Simulation summary

RPBE on r2SCAN+rVV10 geometries predicts that a short-circuited Ru(0001)/Hf0.5Zr0.5O2(111)/Ru(0001) capacitor with a polar Pca2_1 film (6-cation-plane ordered-alloy film, hcp Ru electrodes strained to the film's in-plane lattice, abrupt monodomain model, P referenced to cubic fluorite, top electrode's interfacial plane replaced by Mo, polarization directed away from the top interface) (remark: not checked against measurements) has an out-of-plane electric field in the film (negative when opposite to the polarization) of 5.5 MV/cm. LDA on r2SCAN+rVV10 geometries gives a ferroelectric Pca2_1 Hf0.5Zr0.5O2(001) film sandwiched between Ti-terminated TiN(111) electrodes under short-circuit conditions (8 cation planes thick, ordered alloy, rock-salt TiN strained to fit the film, abrupt single-domain model, polarization counted from cubic fluorite, with 1/2 O added and 1/2 H added for each outermost cation at its top interface, polarized toward the top interface) (remark: not checked against measurements) an out-of-plane electric field in the film (negative when opposite to the polarization) of 0.8 MV/cm. r2SCAN+rVV10 gives a short-circuited Mo(110)/Hf0.5Zr0.5O2(001)/Mo(110) capacitor with a polar Pca2_1 film (N = 8 cation planes, ordered alloy, bcc Mo electrodes strained to the film, abrupt, single domain, P zero in cubic fluorite, top interface with a complete Ta outermost cation layer and 1/2 added O per outermost cation, P pointing toward the bottom interface) (remark: not checked against measurements) an out-of-plane electric field in the film (negative when opposite to the polarization) of -3.6 MV/cm.